Computed values

zinc blende ZnS (F-43m), Ag substituting for Zn, 12.5% Ag by DFT (LDA) → lattice parameter along the a axis 5.315 Å, average bond length at the dopant site (4 nearest neighbors) 2.388 Å, volume change per atom 1.748 %
InGaAsSb (No. 160) by DFT-PBEsol → lattice parameter along the a axis 4.308 Å, c-axis lattice parameter 21.34 Å
ordered PbS₀.₅Se₀.₅ (No. 123) by DFT-PBEsol → lattice parameter along the a axis 4.248 Å, c-axis lattice parameter 6.009 Å
HfZrTi₂O₈ (No. 6), nitrogen incorporated on the oxygen sublattice (site 1 of 8), with 12.5% nitrogen by DFT (LDA) → lattice parameter along the a axis 6.251 Å, cell parameter along the b axis 3.869 Å, c-axis lattice parameter 9.056 Å, average bond length at the dopant site (3 nearest neighbors) 2.042 Å, volume change per atom 1.730 %
HfO₂ (hafnium oxide) (No. 29) by DFT-PBEsol → lattice parameter along the a axis 5.231 Å, cell parameter along the b axis 5.026 Å, c-axis lattice parameter 5.046 Å, calculated density 10.54 g/cm^3, average distance from each atom to its closest neighbor 2.068 Å, shortest nearest-neighbor distance 2.040 Å; vs lab value: HfO2 (phase not stated): density 10.2 g/cm³
SbGaSe₂Te (No. 160) by PBE+D3(BJ) → lattice parameter along the a axis 3.934 Å, c-axis lattice parameter 28.16 Å, calculated density 6.296 g/cm^3, average distance from each atom to its closest neighbor 2.760 Å, average interlayer distance d 9.387 Å
orthorhombic copper germanium selenide by DFT-PBE → lattice parameter along the a axis 4.052 Å, cell parameter along the b axis 11.88 Å, c-axis lattice parameter 5.599 Å, calculated density 5.379 g/cm^3, average distance from each atom to its closest neighbor 2.422 Å, shortest nearest-neighbor distance 2.416 Å; vs lab value: a = 5.589, c = 5.485 Å (298 K, on the paper's own axes), density 5.57 g/cm³
zinc-blende GaSb (F-43m), As substituting for Sb, 1 in 16 by DFT-PBE → lattice parameter along the a axis 6.184 Å, average bond length at the dopant site (4 nearest neighbors) 2.546 Å, volume change per atom -1.326 %
K5CuSb2 (R-3m), under +1.2% of biaxial strain in the (0001) plane (on the ordered crystal's own axes) by DFT-PBEsol → lattice parameter along the a axis 5.961 Å, c-axis lattice parameter 27.80 Å
B2PSb (P3m1) by DFT-PBE → lattice parameter along the a axis 3.458 Å, c-axis lattice parameter 5.752 Å, calculated density 4.860 g/cm^3, average distance from each atom to its closest neighbor 2.048 Å, shortest nearest-neighbor distance 1.960 Å
GeSiC (No. 12), gallium incorporated on the silicon sublattice, with 25% gallium by DFT-PBE → lattice parameter along the a axis 11.62 Å, cell parameter along the b axis 3.303 Å, c-axis lattice parameter 5.131 Å
TiNb2MoSi8 (C222) by DFT-r2SCAN → lattice parameter along the a axis 8.349 Å, cell parameter along the b axis 8.608 Å, c-axis lattice parameter 4.727 Å